1. amorphous oxide of In and Ga in the atomic ratio 1:1, O atom (bonded to 1 In and 3 Ga; to 1 In and 2 Ga without the defect; 2.61 Å from the defect) at interstitial H (charge -1; as H on metal; nearest metals Ga at 1.7 Å, Ga at 2.0 Å, In at 3.1 Å, In at 3.1 Å and In at 3.3 Å): HSE06 on r2SCAN geometries (remark: such values missed their lab check; a learned potential made the glass; usually not the lowest form at this charge) quadrupole coupling C_Q of ¹⁷O 4.09 MHz
2. baddeleyite (zirconia), $\mathrm{Al_{Zr}}$-$\mathrm{N_{O}}$, charge +3, spin 1/2, on the O site with 3 Zr at a mean 2.09 Å, about C1 symmetry, nucleus: Zr with 6 O at 2.01 to 2.28 Å and 1 N at 2.86 Å, 2.86 Å from the atom with the most spin: DD-PBE0 on HSE06 geometries (remark: the isotropic part is numerically unsure by about 3 MHz; the isotropic part lacks core polarization) isotropic ⁹¹Zr hyperfine coupling a 4.27 MHz
3. (benzene)(1,3-cyclohexadiene)ruthenium adsorbed on bare W(110), molecular adsorption, coverage 0.88 nm⁻²: r2SCAN+rVV10 (remark: this method missed its lab check; partly dissociated, with a bond stretched by over 18%) adsorption energy (negative if bound) -5.85 eV
4. hydroxylated anatase TiO2(001), with 4.7 terminal OH per nm², recoil ejection of H from the surface, outermost H atom with 1 H-O bond to the surface, recoil along the outward surface normal, 1.28 nm² cell, 0 K: RPBE on r2SCAN geometries (remark: not checked against measurements) frozen-atom removal energy (to take neutral H far away with every atom frozen) 5.12 eV
5. amorphous InGaZnO_x (In/Ga/Zn molar ratio 2/1/3), Zn atom (bonded to 4 O at 1.90 to 2.06 Å) (the higher in coupling of 2 such), undefected host, quenched structure no. 5: LAK on r2SCAN geometries (remark: such values missed their lab check; a learned potential made the glass) quadrupole coupling C_Q of ⁶⁷Zn 31.1 MHz
6. the aqueous cleavage of the Si-N bond of Si(NH2)2F-NHSiH3 (a cluster model of silicon nitride) by H3PO4 with H3O⁺, 3 further explicit waters, etchant at 1 mol/L, its parts already together, associative path: r2SCAN-D4/SMD//B3LYP-D4 (remark: this method missed its lab check; in ωB97M-V/SMD it lies below a neighboring minimum, so is no barrier from that side) Gibbs energy of the first transition state relative to the separated reactants (Si-O forms, 25 °C) -8.4 kJ/mol
7. (OH + H)/Si(100)-(2×1) (one pair per dimer, all OH on one side of the row), C atom (bonded to 3 H and C; one of 4 alike) of intact adsorbed Hf(NEtMe)4, areal coverage of 0.42 per square nanometer: r2SCAN+rVV10 (remark: the surface is metastable, as it has a lower form; at best metastable, as a reacted form is lower) bond length C-H 1.09 Å, bond length C-C 1.53 Å, height above the adsorbate-free surface's top heavy atom 5.1 Å
8. the gas-phase ligand exchange Nb(N(CH3)2)5 + SiH2Cl2 → Nb(N(CH3)2)4Cl + SiH2ClN(CH3)2: transition-state theory with Eckart tunneling on PBE0-D3(BJ)//ωB97X-D3(BJ) (remark: not checked against measurements) log10 of the rate constant in cm³ molecule⁻¹ s⁻¹ (100 °C, high-pressure limit) -19.9, log10 of the rate constant in cm³ molecule⁻¹ s⁻¹ (200 °C, high-pressure limit) -19.3, log10 of the rate constant in cm³ molecule⁻¹ s⁻¹ (300 °C, high-pressure limit) -18.9, log10 of the rate constant in cm³ molecule⁻¹ s⁻¹ (400 °C, high-pressure limit) -18.6
9. substitutional Ti at the Si site near the interface between SiO$_{2}$ and the polar faces of 4H-SiC, SiO$_{2}$ on carbon-face (000$\bar{1}$) 4H-SiC, site in the SiC 1.3 Å away from interface 2, with 4 nearest-neighbour C: HSE06 (remark: one site in one model; this method missed its lab check) isotropic Ti-47 hyperfine coupling of the atom with the most spin (charge state -1) 19.2 MHz
10. amorphous InGaZnO_x (In/Ga/Zn molar ratio 2/3/1), O atom (bonded to 1 In and 2 Ga; 3.48 Å from the defect) at interstitial H (charge +1; as a hydroxyl; nearest metals In at 2.5 Å, In at 2.6 Å, In at 2.8 Å, In at 2.9 Å and Ga at 3.1 Å): HSE06 on r2SCAN geometries (remark: such values missed their lab check; a learned potential made the glass) quadrupole coupling C_Q of ¹⁷O 5.62 MHz
11. near-interface O vacancy with 2 N substituted for 2 O beside it, for amorphous HfO$_{2}$ on amorphous Al$_{2}$O$_{3}$, 0.1 angstroms inside the Al$_{2}$O$_{3}$ (amorphous) from interface 1: HSE06 (remark: one site in one model; this method missed its lab check) isotropic N-14 hyperfine coupling of the atom with the most spin (charge state +5) 35.3 MHz
12. W2C (P-31m), Cd migration by the vacancy mechanism, on W's site, paired with a vacancy of W: PBEsol on r2SCAN geometries (remark: not checked against measurements; activation energies built on it missed their lab check) migration barrier (within the (001) plane) 3.52 eV, upper bound on the migration barrier (in all three dimensions) 3.66 eV, top of the highest hop in which the guest moves (above the lowest guest-vacancy pair) 3.52 eV
13. MoC (P-6m2), manganese dopant on a carbon site: optB86b-vdW on r2SCAN geometries (remark: not checked against measurements) solution energy (against bulk Mn and diamond) 4.35 eV
14. wurtzite ZnO (P63mc), N on O's site next to Na on Zn's site, charge +4, C1 symmetry, local vibrational mode: the 2nd highest of 5 found about its light atoms, mainly a stretch of O-N: RPBE at r2SCAN's lattice (remark: its lab check passed, but had no case like this; further local modes may be missing) harmonic wavenumber 1206 cm-1
15. RuTi (Pm$\bar{3}$m), $\mathrm{Cr_{Ru}}$: PBEsol on r2SCAN geometries (remark: not checked against measurements) solution energy (against bulk Cr and bulk Ru) 1.10 eV
16. splitting of surface-bound OH into adsorbed hydrogen and oxygen atoms on Si/Ti-terminated Ti$_{5}$Si$_{3}$(0001): RPBE//rev-vdW-DF2 (remark: the program warned about an electronic state) activation barrier from the adsorbed reactant 0.55 eV
17. amorphous Ga-Zn oxide (Ga:Zn = 1:1), Zn atom (bonded to 5 O; to 4 O without the defect; 2.50 Å from the defect) at interstitial H (charge +1; as a hydroxyl; nearest metals Zn at 2.5 Å, Ga at 2.5 Å, Zn at 2.5 Å, Zn at 2.6 Å and Ga at 2.8 Å): r²SCAN (remark: such values missed their lab check; a learned potential made the glass; includes a lasting rearrangement of the glass) quadrupole coupling C_Q of ⁶⁷Zn -14.9 MHz, field-gradient asymmetry η 0.41
18. CHCCHCO* on Rh(100): detailed balance with unit sticking on RPBE//rev-vdW-DF2 (remark: the same calculation in rev-vdW-DF2 missed its lab check on binding energies) log10 of the desorption rate constant in s⁻¹ (200 °C) -13.6, log10 of the desorption rate constant in s⁻¹ (300 °C) -7.9, log10 of the desorption rate constant in s⁻¹ (400 °C) -3.9
19. gaseous HfCpF3, name: (cyclopentadienyl)trifluorohafnium: binary-encounter-Bethe (BEB) theory on G0W0 levels//ωB97X-D3(BJ) (remark: not checked against measurements) total electron-impact ionization cross section at 70 eV 17.6 Å², total electron-impact ionization cross section at 100 eV 17.9 Å², total electron-impact ionization cross section at 200 eV 15.1 Å², total electron-impact ionization cross section at 500 eV 9.35 Å², total electron-impact ionization cross section at 1000 eV 5.80 Å²
20. amorphous InGaZnO_x (In/Ga/Zn molar ratio 1/3/2), O atom (of a hydroxyl; neighbours Zn at 1.94 Å (which has 5 O), In at 2.13 Å (4 O); H at 0.977 Å; 0.98 Å from the defect) at interstitial H (charge -1; as a hydroxyl; nearest metals Zn at 2.3 Å, Zn at 2.4 Å, Ga at 2.6 Å, In at 2.6 Å and In at 3.0 Å): r²SCAN (remark: not checked against measurements; a learned potential made the glass; metals trap two of the electrons, and in HSE06 such forms are almost never as stable as charge +1; without the cell's charged background, about 0.2 eV higher per unit of positive charge; with the core hole its sign may differ) initial-state O 1s binding-energy shift (relative to its element's mean in the defect-free film) -0.16 eV, initial-state O 1s binding-energy shift (relative to the same atom without the defect) 0.83 eV
21. transition state of the gas-phase oxidative addition Rh(EtCp)(CO) + H2O → RhH(EtCp)(OH)(CO), on the singlet potential energy surface: ωB97X-D3(BJ) magnitude of the imaginary frequency 1157 cm-1, total Hirshfeld charge on the first reactant's atoms 0.18 e
22. As dangling bond backed by one each of As, Ga and In, with an Cl atom added, near the interface of Al$_{2}$O$_{3}$ on As-terminated In$_{0.5}$Ga$_{0.5}$As(001), in In$_{0.5}$Ga$_{0.5}$As, 1.3 Å from the lower As-terminated In$_{0.5}$Ga$_{0.5}$As(001)/Al$_{2}$O$_{3}$ interface (no. 2): HSE06 (remark: one site in one model; the passivant also bonds to other atoms) net spin moment (charge state 0) 0.00 μB, length of the Cl atom's shortest bond, to As (charge state 0) 2.318 Å, intrinsic atomic orbital (IAO) charge of the Cl atom (charge state 0) -0.15 e
23. SrF2(111), top Sr atom (originally bonded to 7 F) carrying 1 CO, 1.29 nm² cell: r2SCAN+rVV10 Bader charge of the Sr atom 1.72 e, total Bader charge of the ligands 0.01 e, outward displacement of the Sr atom 0.02 Å, length of the Sr atom's shortest bond to the surface 2.50 Å, number of the Sr atom's remaining bonds to the surface 7
24. MoSi2 (I4/mmm), H trapped at a vacancy of Mo, H next to 1 Si, including the vacancy's formation, H taken from H2 gas, removed Mo referred to the pure element: r2SCAN+rVV10 on rescaled r2SCAN geometries (remark: not checked against measurements; vacancy energies converge slowly with the cell's size in this crystal) solution energy (without zero-point energy) 4.62 eV, solution energy (with zero-point energy from r2SCAN) 4.67 eV